compound; space group; case; functional; result
TaWCo6; P-6m2; (0001) biaxial strain, ε = +0.75%; MACE-MPA-0 (machine-learned potential); "strain energy Es 1.955 meV atom⁻¹; average in-plane stress (tensile positive) 3.462 GPa"
K2SiF6; Fm-3m; -0.5% biaxial strain in the (111) plane; LDA; "strain energy Es 0.335 meV atom⁻¹; average in-plane stress (tensile positive) -0.282 GPa"
HfTi2VO8; Cm; -3% biaxial strain in the (001) plane; SevenNet-0+D3(BJ) (machine-learned potential); "strain energy Es 19.43 meV atom⁻¹; average in-plane stress (tensile positive) -8.206 GPa"
W3S5Se; Cm; (001) biaxial strain, ε = +3%; r2SCAN+D3(BJ)-ATM; "strain energy Es 28.93 meV atom⁻¹; average in-plane stress (tensile positive) 7.936 GPa"
ordered NiGe0.25Si0.75; R3; (10-10) biaxial strain, ε = -1.5%; PET-OMat-S (machine-learned potential); "strain energy Es 2.892 meV atom⁻¹; average in-plane stress (tensile positive) -2.640 GPa"
Cd2ZnS3; I-4m2; +3% [100] uniaxial strain, lateral dimensions fixed; MACE-MPA-0 (machine-learned potential); "strain energy Es 5.734 meV atom⁻¹; uniaxial normal stress (compression negative) 2.476 GPa"
24R-SiC; R3m; +0.5% biaxial strain in the (0001) plane; Tersoff (force field); "strain energy Es 0.948 meV atom⁻¹; average in-plane stress (tensile positive) 2.909 GPa"
ordered Hf0.5Zr0.5SeTe0.75S0.25; -; sheet, uniaxial strain εxx = +2%, x ∥ shortest lattice vector; GGA-PBE; "strain energy Es 2.341 meV atom⁻¹; in-plane uniaxial stress (+ tensile, − compressive) 0.917 N/m"